We ran DFT-LDA on a two-dimensional structure of TiS<sub>2</sub>I<sub>2</sub> (No. 2) (2-layer-thick film) and found that its calculated band gap is 0.73 eV. When a two-dimensional structure of CuS<sub>2</sub>C<sub>2</sub>O<sub>6</sub>F<sub>6</sub> (No. 2) (2-layer-thick film) is calculated with rVV10, the calculated band gap is 0.33 eV.